According to r²SCAN+rVV10, Cl_Se (site 1 of 3) in PtSnSSe3 (space group No. 156) (1/12 substitution) (remark: doubtful: it includes the strain energy of another functional's geometry) has a substitution energy of 0.36 eV.
According to DFT-PBEsol, Ga substituting for Sn (site 1 of 2) in AuSn2 (space group Pbca) (1 in 16) has a substitution energy of 0.18 eV.
According to DFT (r2SCAN), Y_Th in thorite (thorium silicate) (1/8 substitution) has a substitution energy of 3.69 eV.
At the DFT-PBEsol level, Pb_In in indium(I) bromide (InBr) (space group No. 63) (1/12 substitution) shows a substitution energy of 0.69 eV.
According to SevenNet-0 (machine-learned potential), Al substituting for Ge (site 2 of 4) in Ti9WGe6 (space group Amm2) (1 in 12) has a substitution energy of 0.98 eV.
According to MACE-MPA-0 (machine-learned potential), I substituting for S in Zn2SeS (space group P-4m2) (1 in 8) has a substitution energy of 0.89 eV.
At the MACE-MPA-0 (machine-learned potential) level, B substituting for Al (next to 1 Ag and 11 Al) in AgAl5 (space group P2/m) (1 in 30) shows a substitution energy of 1.59 eV.
According to MACE-MPA-0 (machine-learned potential), Ru_Ir in Ir3ThB2 (space group No. 191) (1/18 substitution) has a substitution energy of -0.06 eV.
According to LAK, Mn_Sn in SnGe (space group No. 156) (1/18 substitution) (remark: doubtful: it includes the strain energy of another functional's geometry) has a substitution energy of 1.00 eV.
At the DFT (LDA) level, As_S in WSTe (space group No. 187) (1/8 substitution) (remark: doubtful: it includes the strain energy of another functional's geometry) shows a substitution energy of 1.56 eV.
According to MACE-MPA-0 (machine-learned potential), Ge_Si (site 2 of 2) in silicon-XII (1/32 substitution) (remark: doubtful) has a substitution energy of 0.20 eV.
According to r²SCAN+SOC, Se_N in In3AlNSb3 (space group No. 160) (biaxially strained by +1.2% in the ordered crystal's own (0001) plane, 1 out of 4) (remark: doubtful: it includes the strain energy of another functional's geometry) has a substitution energy of -2.33 eV.
At the PET-MAD-S 1.6 (machine-learned potential) level, As_Ge in GeSi5 (space group No. 2) (1/4 substitution) shows a substitution energy of 0.17 eV.
At the SevenNet-0 (machine-learned potential) level, Cl substituting for C (site 3 of 3) in Hf3ZrC3N (space group R3m) (1 in 12) shows a substitution energy of 0.69 eV.
According to SevenNet-l3i5 (machine-learned potential), Ni substituting for Pt in HfPtSi (space group Pnma) (1 in 8) has a substitution energy of 0.65 eV.
At the MACE-MPA-0 (machine-learned potential) level, Cd_In (site 1 of 5) in AlIn5As6 (space group No. 156) (1/15 substitution) shows a substitution energy of 0.21 eV.
At the SevenNet-0 (machine-learned potential) level, N_O (site 2 of 2) in GeSiO4 (space group No. 20) (1/16 substitution) shows a substitution energy of 4.98 eV.
At the PBE+D3(BJ) level, Si_Ga (site 4 of 4) in Ga2SeS (space group No. 156) (1/16 substitution) shows a substitution energy of 1.62 eV.
At the PET-OMat-S (machine-learned potential) level, Al_Ga in zinc-blende gallium arsenide (1/16 substitution) shows a substitution energy of -0.29 eV.
According to PET-OMAD-S (machine-learned potential), W_Ir in rutile iridium oxide (1/8 substitution) has a substitution energy of -3.38 eV.
At the BLYP+D3(BJ) level, Cl substituting for Se in Mg2SSe (space group P-4m2) (1 in 8) (remark: doubtful: it includes the strain energy of another functional's geometry) shows a substitution energy of 1.41 eV.
At the DFT-PBEsol level, Mn substituting for Ti in TiTaC2 (space group R-3m) (1 in 7) shows a substitution energy of 3.16 eV.
At the DFT-PBE level, Bi_Ta in a sheet of tantalum disulfide (TaS2) (biaxial ε_∥ = +4%, doping level 1 in 12) shows a substitution energy of 2.57 eV.
At the DFT-PBEsol level, B substituting for Si (site 2 of 2) in alpha-Si3N4 (space group P31c) (1 in 12) (remark: doubtful: it includes the strain energy of another functional's geometry) shows a substitution energy of 2.69 eV.
At the DFT (LDA) level, Mg_Ga in GaIn3N4 (space group No. 6) (1/4 substitution) shows a substitution energy of 0.66 eV.
According to DFT-PBE, Bi_Se in Sn2S3Se (space group No. 166) (1/4 substitution) (remark: doubtful: it includes the strain energy of another functional's geometry) has a substitution energy of 1.60 eV.
According to PET-OMat-S (machine-learned potential), Sn_Si in alpha-tungsten disilicide (1/18 substitution) has a substitution energy of 2.24 eV.
At the MACE-MPA-0 (machine-learned potential) level, In_Si (next to 2 Si, 3 Ti and 4 Zr) in TiZrSi2 (space group No. 26) (1/16 substitution) shows a substitution energy of 2.21 eV.
According to DFT (r2SCAN), Sc substituting for Y (10-fold site) in Y5Ir3 (space group P4/ncc) (1 in 20) has a substitution energy of -0.30 eV.
According to DFT-PBE, Al_Si in WGeSi (space group No. 107) (1/9 substitution) has a substitution energy of -0.12 eV.
At the DFT-PBEsol level, Ta substituting for Sn in Ba2SnTiO6 (space group Fm-3m) (1 in 4) (remark: doubtful: it includes the strain energy of another functional's geometry) shows a substitution energy of -4.19 eV.
According to AM05, In_Hf (site 1 of 2) in Hf2GeSiO8 (space group No. 82) (1/4 substitution) (remark: doubtful: it includes the strain energy of another functional's geometry) has a substitution energy of 8.11 eV.